Computed values

crystal & system & theory & remark & result \\
\hline
a-HfO$_2$ (6.7 OH/nm²) & methoxo(methyl)bis(methylcyclopentadienyl)hafnium adsorbed on a full inhibitor layer of trimethoxy(propyl)silane (bound by Si(nPr)(OMe)3 + H* → SiC5H13O2* + CH4O; 2.5 per nm²), slab cell with a surface area of 1.19 nm² & transition-state theory on HSE06-D3(BJ)//r2SCAN+rVV10 & not checked against measurements; one patch of a glass that a learned potential made; with estimated vibrations & Arrhenius parameter E$_a$ of molecular desorption at 250 °C 0.73 eV; base-10 logarithm of the rate constant for desorption of the intact molecule in s⁻¹ at 150 °C 10.0; base-10 logarithm of the rate constant for desorption of the intact molecule in s⁻¹ at 250 °C 11.7; base-10 logarithm of the rate constant for desorption of the intact molecule in s⁻¹ at 350 °C 12.8 \\
a-Si$_3$N$_4$ slab terminated by NH$_2$ (4.3 nm⁻²) and NH (4.3 nm⁻²) & RuO4 adsorbed on a full inhibitor layer of methanesulfonic acid (bound by MeSO3H + NH2* → CH3SO3* + NH3; 3.4 per nm²), slab cell with a surface area of 1.16 nm² & transition-state theory on optB88-vdW//r2SCAN+rVV10 & not checked against measurements; one patch of a glass that a learned potential made; the slab has a lower form; with estimated vibrations & Arrhenius parameter E$_a$ of molecular desorption at 250 °C 0.50 eV; base-10 logarithm of the rate constant for desorption of the intact molecule in s⁻¹ at 150 °C 9.4; base-10 logarithm of the rate constant for desorption of the intact molecule in s⁻¹ at 250 °C 10.6; base-10 logarithm of the rate constant for desorption of the intact molecule in s⁻¹ at 350 °C 11.3 \\
Cu$_2$O(100) with 5.6 bridging OH per 100 Å² (model for the native oxide on copper) & H2O adsorbed on a full inhibitor layer of butylphosphonic acid (bound by BuPO3H2 + OH* → PC4H10O3* + H2O; 5.6 per nm²), slab cell with a surface area of 1.43 nm² & transition-state theory on r2SCAN+rVV10 & this method missed its lab check on layers' densities and losses & Arrhenius parameter E$_a$ of molecular desorption at 250 °C 0.05 eV; log10 of the prefactor of molecular desorption in s⁻¹ at 250 °C 13.5; base-10 logarithm of the rate constant for desorption of the intact molecule in s⁻¹ at 150 °C 12.9; base-10 logarithm of the rate constant for desorption of the intact molecule in s⁻¹ at 250 °C 13.0; base-10 logarithm of the rate constant for desorption of the intact molecule in s⁻¹ at 350 °C 13.1; base-10 logarithm of the rate constant for desorption of the intact molecule in s⁻¹ at 450 °C 13.1 \\
bare W(110) slab & isopropoxodimethylaluminium adsorbed on a full inhibitor layer of bis(dimethylamino)dimethylsilane (bound by SiMe2(NMe2)2 → SiC4H12N* + C2H6N*; 1.3 per nm²), slab cell with a surface area of 1.48 nm² & transition-state theory on optB88-vdW//r2SCAN+rVV10 & not checked against measurements; with estimated vibrations & Arrhenius parameter E$_a$ of molecular desorption at 250 °C 0.58 eV; base-10 logarithm of the rate constant for desorption of the intact molecule in s⁻¹ at 150 °C 10.7; base-10 logarithm of the rate constant for desorption of the intact molecule in s⁻¹ at 250 °C 12.0; base-10 logarithm of the rate constant for desorption of the intact molecule in s⁻¹ at 350 °C 12.9 \\
O-covered TiN(111) (1 ML O in the sites the next N layer would occupy), 1/3 of the O carrying H & aniline adsorbed, slab cell with a surface area of 0.93 nm² & transition-state theory on optB88-vdW//r2SCAN+rVV10 & not checked against measurements & Arrhenius parameter E$_a$ of molecular desorption at 250 °C 0.93 eV; base-10 logarithm of the rate constant for desorption of the intact molecule in s⁻¹ at 150 °C 6.1; base-10 logarithm of the rate constant for desorption of the intact molecule in s⁻¹ at 250 °C 8.3; base-10 logarithm of the rate constant for desorption of the intact molecule in s⁻¹ at 350 °C 9.7; base-10 logarithm of the rate constant for desorption of the intact molecule in s⁻¹ at 450 °C 10.7 \\
a-Al$_2$O$_3$ (7.2 OH/nm²) & MoO2Cl2 adsorbed on a full inhibitor layer of 1,2-ethanedithiol (bound by ethanedithiol + OH* → C2H5S2* + H2O; 2.7 per nm²), slab cell with a surface area of 1.11 nm² & transition-state theory on rev-vdW-DF2//r2SCAN+rVV10 & not checked against measurements; one patch of a glass that a learned potential made; the slab has a lower form; with estimated vibrations & Arrhenius parameter E$_a$ of molecular desorption at 400 °C 0.82 eV; base-10 logarithm of the rate constant for desorption of the intact molecule in s⁻¹ at 250 °C 10.7; base-10 logarithm of the rate constant for desorption of the intact molecule in s⁻¹ at 400 °C 12.5 \\
bare Cu(111) slab & (cyclopentadienyl)tris(dimethylamido)hafnium adsorbed on a full inhibitor layer of iodoethane (bound by EtI → C2H5* + I*; 2.7 per nm²), less one molecule per cell,, slab cell with a surface area of 1.48 nm² & transition-state theory on rev-vdW-DF2//r2SCAN+rVV10 & not checked against measurements; with estimated vibrations & Arrhenius parameter E$_a$ of molecular desorption at 250 °C 0.84 eV; base-10 logarithm of the rate constant for desorption of the intact molecule in s⁻¹ at 150 °C 9.1; base-10 logarithm of the rate constant for desorption of the intact molecule in s⁻¹ at 250 °C 11.0; base-10 logarithm of the rate constant for desorption of the intact molecule in s⁻¹ at 350 °C 12.3 \\
bare Ru(0001) slab & HfCl4 adsorbed on a full inhibitor layer of N,N-dimethylaniline (bound by PhNMe2 → C8H10N* + ½ H2; 1.9 per nm²), less one molecule per cell,, slab cell with a surface area of 1.57 nm² & transition-state theory on r2SCAN+rVV10 & not checked against measurements; with estimated vibrations & Arrhenius parameter E$_a$ of molecular desorption at 250 °C 3.25 eV; log10 of the prefactor of molecular desorption in s⁻¹ at 250 °C 17.6; base-10 logarithm of the rate constant for desorption of the intact molecule in s⁻¹ at 150 °C -21.1; base-10 logarithm of the rate constant for desorption of the intact molecule in s⁻¹ at 250 °C -13.7; base-10 logarithm of the rate constant for desorption of the intact molecule in s⁻¹ at 350 °C -8.7 \\
a-SiO$_2$ (4.1 OH/nm²) & Si(NCO)4 adsorbed, slab cell with a surface area of 1.45 nm² & transition-state theory on ωB97M-V//r2SCAN+rVV10 & not checked against measurements; one patch of a glass that a learned potential made; the reference surface relaxed to a lower form; the slab has a lower form & Arrhenius parameter E$_a$ of molecular desorption at 250 °C 1.09 eV; base-10 logarithm of the rate constant for desorption of the intact molecule in s⁻¹ at 150 °C 6.9; base-10 logarithm of the rate constant for desorption of the intact molecule in s⁻¹ at 250 °C 9.4; base-10 logarithm of the rate constant for desorption of the intact molecule in s⁻¹ at 350 °C 11.0; base-10 logarithm of the rate constant for desorption of the intact molecule in s⁻¹ at 450 °C 12.2 \\
bare Mo(110) slab & isopropoxodimethylaluminium adsorbed, slab cell with a surface area of 1.12 nm² & transition-state theory on r2SCAN+rVV10 & - & Arrhenius parameter E$_a$ of molecular desorption at 250 °C 2.84 eV; log10 of the prefactor of molecular desorption in s⁻¹ at 250 °C 20.2; base-10 logarithm of the rate constant for desorption of the intact molecule in s⁻¹ at 150 °C -13.7; base-10 logarithm of the rate constant for desorption of the intact molecule in s⁻¹ at 250 °C -7.2; base-10 logarithm of the rate constant for desorption of the intact molecule in s⁻¹ at 350 °C -2.8; base-10 logarithm of the rate constant for desorption of the intact molecule in s⁻¹ at 450 °C 0.3 \\
bare C54-phase TiSi$_2$(001) & MoCl5 adsorbed on a full inhibitor layer of aniline (bound by aniline → C6H6N* + H*; 4.5 per nm²), slab cell with a surface area of 1.57 nm² & transition-state theory on rev-vdW-DF2//r2SCAN+rVV10 & not checked against measurements; the adsorbed precursor is ionized, so this holds only at about one per cell; the slab has a lower form; with estimated vibrations & Arrhenius parameter E$_a$ of molecular desorption at 400 °C 0.67 eV; base-10 logarithm of the rate constant for desorption of the intact molecule in s⁻¹ at 250 °C 10.4; base-10 logarithm of the rate constant for desorption of the intact molecule in s⁻¹ at 400 °C 11.9; base-10 logarithm of the rate constant for desorption of the intact molecule in s⁻¹ at 550 °C 12.7 \\
amorphous TiO2 with 4.1 OH per nm² & HfCl4 adsorbed on a full inhibitor layer of acetylacetone (enol) (bound by Hacac + OH* → C5H7O2* + H2O; 2.0 per nm²), 1.46 nm² cell & transition-state theory on ωB97M-V//r2SCAN+rVV10 & not checked against measurements; one patch of a glass that a learned potential made; with estimated vibrations & Arrhenius parameter E$_a$ of molecular desorption at 250 °C 2.08 eV; base-10 logarithm of the rate constant for desorption of the intact molecule in s⁻¹ at 150 °C -6.4; base-10 logarithm of the rate constant for desorption of the intact molecule in s⁻¹ at 250 °C -1.6; base-10 logarithm of the rate constant for desorption of the intact molecule in s⁻¹ at 350 °C 1.6 \\
bare Pt(111) slab & MoCl5 adsorbed on a full inhibitor layer of bis(dimethylamino)dimethylsilane (bound by SiMe2(NMe2)2 → SiC6H17N2* + ½ H2; 1.2 per nm²), slab cell with a surface area of 1.67 nm² & transition-state theory on r2SCAN+rVV10 & not checked against measurements; with estimated vibrations & Arrhenius parameter E$_a$ of molecular desorption at 400 °C 3.64 eV; log10 of the prefactor of molecular desorption in s⁻¹ at 400 °C 18.2; base-10 logarithm of the rate constant for desorption of the intact molecule in s⁻¹ at 250 °C -16.9; base-10 logarithm of the rate constant for desorption of the intact molecule in s⁻¹ at 400 °C -9.1; base-10 logarithm of the rate constant for desorption of the intact molecule in s⁻¹ at 550 °C -4.1 \\
amorphous WO3 with 4.1 OH per nm² (a model of tungsten's native oxide) & bis(ethylcyclopentadienyl)ruthenium adsorbed on a full inhibitor layer of bis(dimethylamino)dimethylsilane (bound by SiMe2(NMe2)2 + 2 H* → SiC4H13N* + C2H7N; 2.0 per nm²), 1.46 nm² cell & transition-state theory on HSE06-D3(BJ)//r2SCAN+rVV10 & not checked against measurements; one patch of a glass that a learned potential made; with estimated vibrations & Arrhenius parameter E$_a$ of molecular desorption at 250 °C 0.77 eV; base-10 logarithm of the rate constant for desorption of the intact molecule in s⁻¹ at 150 °C 9.1; base-10 logarithm of the rate constant for desorption of the intact molecule in s⁻¹ at 250 °C 10.9; base-10 logarithm of the rate constant for desorption of the intact molecule in s⁻¹ at 350 °C 12.0 \\
hydroxylated monoclinic ZrO$_2$ ($\bar{1}$11) surface with a bridging OH density of 4.5 nm⁻² & bis(ethylcyclopentadienyl)ruthenium adsorbed on a full inhibitor layer of aniline (bound by aniline + OH* → C6H6N* + H2O; 2.3 per nm²), slab cell with a surface area of 1.33 nm² & transition-state theory on rev-vdW-DF2//r2SCAN+rVV10 & not checked against measurements; with estimated vibrations & Arrhenius parameter E$_a$ of molecular desorption at 250 °C 0.75 eV; base-10 logarithm of the rate constant for desorption of the intact molecule in s⁻¹ at 150 °C 9.3; base-10 logarithm of the rate constant for desorption of the intact molecule in s⁻¹ at 250 °C 11.0; base-10 logarithm of the rate constant for desorption of the intact molecule in s⁻¹ at 350 °C 12.1 \\
a-Ta$_2$O$_5$ (4.7 OH/nm²) & tetraisopropoxohafnium adsorbed, slab cell with a surface area of 1.27 nm² & transition-state theory on optB88-vdW//r2SCAN+rVV10 & not checked against measurements; one patch of a glass that a learned potential made; the adsorbed molecule has a nearly broken bond; the slab has a lower form & Arrhenius parameter E$_a$ of molecular desorption at 250 °C 2.86 eV; base-10 logarithm of the rate constant for desorption of the intact molecule in s⁻¹ at 150 °C -9.0; base-10 logarithm of the rate constant for desorption of the intact molecule in s⁻¹ at 250 °C -2.5; base-10 logarithm of the rate constant for desorption of the intact molecule in s⁻¹ at 350 °C 1.9; base-10 logarithm of the rate constant for desorption of the intact molecule in s⁻¹ at 450 °C 5.1 \\